Calculated properties

Compound	Case	Method	Remark	Result
isolated neutral Ar–W atom pair	lowest electronic state found, head-on collision, vs. center-of-mass energy	scalar-relativistic ωB97M-V	not checked against measurements	closest-approach distance at 300 eV 0.837 angstrom; closest-approach distance at 1000 eV 0.598 angstrom; closest-approach distance at 3000 eV 0.424 angstrom
an isolated pair of neutral S and In atoms	lowest electronic state found, head-on collision, by centre-of-mass energy	scalar-relativistic r²SCAN	not checked against measurements	closest-approach distance at 1 eV 1.751 angstrom; closest-approach distance at 3 eV 1.683 angstrom; closest-approach distance at 10 eV 1.532 angstrom; closest-approach distance at 30 eV 1.317 angstrom; closest-approach distance at 100 eV 1.037 angstrom; closest-approach distance at 300 eV 0.803 angstrom
isolated neutral Ni–Cs atom pair	lowest electronic state found, head-on collision, vs. center-of-mass energy	scalar-relativistic PBE0	not checked against measurements	closest-approach distance at 1000 eV 0.634 angstrom; closest-approach distance at 3000 eV 0.455 angstrom
an isolated pair of neutral P and Ta atoms	lowest electronic state found, head-on collision, by centre-of-mass energy	scalar-relativistic r²SCAN	not checked against measurements; lacks spin-orbit coupling, which matters here	closest-approach distance at 1 eV 1.681 angstrom; closest-approach distance at 3 eV 1.629 angstrom; closest-approach distance at 10 eV 1.503 angstrom; closest-approach distance at 30 eV 1.300 angstrom; closest-approach distance at 100 eV 1.040 angstrom; closest-approach distance at 300 eV 0.803 angstrom
isolated neutral Na–Rh atom pair	lowest electronic state found, head-on collision, vs. center-of-mass energy	scalar-relativistic ωB97M-V	not checked against measurements	closest-approach distance at 1000 eV 0.4948 angstrom; closest-approach distance at 3000 eV 0.3266 angstrom
isolated neutral Na–Sb atom pair	lowest electronic state found, head-on collision, vs. center-of-mass energy	scalar-relativistic LDA	not checked against measurements	closest-approach distance at 1000 eV 0.512 angstrom; closest-approach distance at 3000 eV 0.3428 angstrom
isolated neutral N–Ge atom pair	lowest electronic state found, head-on collision, vs. center-of-mass energy	scalar-relativistic MP2	not checked against measurements	closest-approach distance at 1 eV 1.321 angstrom; closest-approach distance at 3 eV 1.272 angstrom; closest-approach distance at 10 eV 1.163 angstrom; closest-approach distance at 30 eV 1.005 angstrom; closest-approach distance at 100 eV 0.779 angstrom; closest-approach distance at 300 eV 0.568 angstrom
isolated neutral Se–Ba atom pair	lowest electronic state found, head-on collision, vs. center-of-mass energy	scalar-relativistic ωB97M-V	not checked against measurements	closest-approach distance at 1 eV 2.038 angstrom; closest-approach distance at 3 eV 1.957 angstrom; closest-approach distance at 10 eV 1.777 angstrom; closest-approach distance at 30 eV 1.532 angstrom; closest-approach distance at 100 eV 1.221 angstrom; closest-approach distance at 300 eV 0.937 angstrom
pair of neutral Be atoms in vacuum	lowest electronic state found, head-on collision, vs. center-of-mass energy	scalar-relativistic ωB97M-V	not checked against measurements	closest-approach distance at 1000 eV 0.1266 angstrom; closest-approach distance at 3000 eV 0.0567 angstrom
isolated neutral Ne–Os atom pair	lowest electronic state found, head-on collision, vs. center-of-mass energy	scalar-relativistic r²SCAN	not checked against measurements; lacks spin-orbit coupling, which matters here	closest-approach distance at 1 eV 2.040 angstrom; closest-approach distance at 3 eV 1.767 angstrom; closest-approach distance at 10 eV 1.470 angstrom; closest-approach distance at 30 eV 1.218 angstrom; closest-approach distance at 100 eV 0.954 angstrom
isolated neutral S–Ru atom pair	lowest electronic state found, head-on collision, vs. center-of-mass energy	scalar-relativistic CCSD(T)	not checked against measurements; less sure, as one determinant describes the pair poorly	closest-approach distance at 300 eV 0.786 angstrom
an isolated pair of neutral Ni and Sr atoms	lowest electronic state found, head-on collision, by centre-of-mass energy	scalar-relativistic Hartree-Fock	not checked against measurements	closest-approach distance at 10 eV 1.633 angstrom; closest-approach distance at 30 eV 1.297 angstrom; closest-approach distance at 100 eV 1.019 angstrom; closest-approach distance at 300 eV 0.803 angstrom; closest-approach distance at 1000 eV 0.593 angstrom; closest-approach distance at 3000 eV 0.4124 angstrom